With r²SCAN+rVV10, we obtain for the (011) surface of α-SnS (space group Pnma) (ending in S over Sn, from the bulk band edges) a CBM depth below vacuum of 3.94 eV. Experimentally, SnS (Pnma) has an electron affinity of 3.65 eV (single crystal, 300 K, XPS and IPES). Calculations on the (010) facet of monoclinic C<sub>10</sub>H<sub>12</sub>Br<sub>4</sub>N<sub>2</sub>Pb (space group C2/m) (top layer a half layer of Br, then 4 H, from the bulk band edges) with r²SCAN+rVV10 yield a CBM depth below vacuum of 5.60 eV. With DFT-HSE06, we obtain for the (010) facet of monoclinic YBiO<sub>4</sub> (space group C2/c) (top layer 2 O, then Y, from the bulk band edges) a CBM depth below vacuum of 6.42 eV. With DFT-HSE06, we obtain for the (10-10) surface of Rb2PtC2 (space group P-3m1) (ending in Rb over PtC2, from the bulk band edges) (remark: The ionisation energy lies outside the usual range, so it may be wrong) a CBM depth below vacuum of 0.35 eV.